Simulation summary

trigonal Na₃ClF₂ (space group P3̄m1, trigonal) by HSE06 → lowest zone-center optical phonon frequency (negative if imaginary) 102.0 cm⁻¹
rhombohedral La₂CaSnO₆ (space group R3̄, rhombohedral) by PET-OMAD-S (machine-learned potential) → lowest zone-center optical phonon frequency (negative if imaginary) 44.98 cm⁻¹